We ran HSE06-D3(BJ)//r²SCAN+rVV10 on the reaction Ge-H* + SiCl4 → Ge-Cl* + SiHCl3 (ligand's swap with surface hydrogen) on Ge(100)-(2×1):H, one H per surface dimer atom (1.28 nm² surface cell) (remark: not checked against measurements) and found that its binding energy before reaction (negative if bound) is -0.50 eV, its energy of the separated products relative to the separated reactants is 0.01 eV, its product-complex energy relative to the separated reactants (products adsorbed, not yet desorbed) is -0.42 eV and its desorption energy of the gaseous product is 0.43 eV.
We ran rev-vdW-DF2//r²SCAN+rVV10 on the ligand transfer F* + SiHCl(CH3)2 → H* + SiFCl(CH3)2, which hands H to a top Si atom (originally bonded to 3 O and 1 F) on α-cristobalite SiO2(101) with 4.9 × 10¹⁴ F atoms per cm² (1.63 nm² surface cell) (remark: not checked against measurements) and found that its initial-state adsorption energy E_ads (negative values indicate binding) is -0.33 eV, its ΔE (separated reactants → separated products) is -0.06 eV, its final-state energy before desorption, relative to the separated reactants is -0.42 eV and its product desorption energy is 0.36 eV.
When the reaction GeH3Cl(g) → GeH3* + Cl* (dissociative adsorption) at neighbouring atoms of two dimers in one row (bare Si and bare Si) on otherwise H-covered Si(001)-2×1 (2.36 nm² cell) is calculated with RPBE//r²SCAN+rVV10 (remark: not checked against measurements), the binding energy before reaction (negative if bound) is 0.07 eV and the E(product) − E(separated reactants) is -2.36 eV.
When the ligand transfer F* + GaCl3 → Cl* + GaFCl2, which hands Cl to a top Al atom (originally bonded to 2 O and 2 F) on amorphous Al2O3 (7.2 F nm⁻²) (1.11 nm² surface cell) is calculated with RPBE//r²SCAN+rVV10 (remark: not checked against measurements; one patch of a glass that a learned potential made; the surface is metastable, as it has a lower form), the initial-state adsorption energy E_ads (negative values indicate binding) is -0.40 eV, the ΔE (separated reactants → separated products) is 0.62 eV, the final-state energy before desorption, relative to the separated reactants is 0.57 eV and the product desorption energy is 0.05 eV.
When the reaction H(g) + NH2* → NH* + H2(g) (abstraction by a radical) at a surface C atom at a step's edge on otherwise H-passivated 4H-SiC(0001) surface with bilayer-high steps (neighbouring C site occupied by H, cell area 2.62 nm²) is calculated with r²SCAN+rVV10 (remark: not checked against measurements), the binding energy before reaction (negative if bound) is -0.15 eV, the product-complex energy relative to the separated reactants (products adsorbed, not yet desorbed) is -0.74 eV and the desorption energy of the gaseous product is 0.06 eV.
We ran rev-vdW-DF2//r²SCAN+rVV10 on the etch step (*N)2(*NH)SiF + HF(g) → (*N)2SiF2···*NH2 (HF adding across the Si-N back bond (to *NH); biaxially strained by +4%) on β-Si3N4(0001) with NH2 and NH coverages of 6.0 and 6.0 nm⁻² (1.62 nm² surface cell) (remark: not checked against measurements) and found that its binding energy of the reactant to the surface (negative if bound) is -0.78 eV.
When the reaction NH3(g) → NH2* + H* (dissociative adsorption; NH2 goes to the Al atom and H to the N atom) at two top atoms that face each other across a trough (bare Al and bare N) on clean AlN(10-10) (1.23 nm² cell) is calculated with HSE06-D3(BJ)//r²SCAN+rVV10 (remark: not checked against measurements), the binding energy before reaction (negative if bound) is -1.96 eV and the E(product) − E(separated reactants) is -2.10 eV.
When the reaction Cr(CO)6 → Cr(CO)5* + CO (neutral ligand's displacement) on hydroxylated monoclinic HfO2(-111) with 2.3×10¹⁴ cm⁻² terminal and 2.3×10¹⁴ cm⁻² bridging OH groups (1.31 nm² surface cell) is calculated with r²SCAN+rVV10 (remark: not checked against measurements; a more strongly bound state lies off this path), the binding energy before reaction (negative if bound) is -0.91 eV.
We ran RPBE//r²SCAN+rVV10 on the reaction CH3(g) + H* → CH4(g) (abstraction by a radical) at a surface Ge atom next to Si on H-passivated Si(001)-2×1 (2.36 nm² supercell) (remark: not checked against measurements) and found that its initial-state adsorption energy ΔE_ads (negative if energetically favourable) is 0.13 eV, its reaction energy with reactants and products at infinite separation is -1.62 eV, its reaction energy ΔE from non-interacting reactants to adsorbed products, desorption not included is -1.50 eV and its desorption energy of the gas-phase product is -0.12 eV.
We ran RPBE//r²SCAN+rVV10 on the reaction H2O → OH* + H* (dissociative adsorption) on Ta(110) clean surface (1.23 nm² surface cell) (remark: not checked against measurements) and found that its binding energy before reaction (negative if bound) is -0.20 eV and its E(product) − E(separated reactants) is -2.40 eV.
When the reaction Ti(NMe2)4 → Ti(NMe2)3* + NMe2* (dissociative adsorption) on Ni(111) clean surface (0.83 nm² surface cell) is calculated with rev-vdW-DF2//r²SCAN+rVV10 (remark: not checked against measurements), the binding energy before reaction (negative if bound) is -1.94 eV, the E(product) − E(separated reactants) is -1.90 eV and the energy change from the separated reactants to the product, at the best site located is -2.03 eV.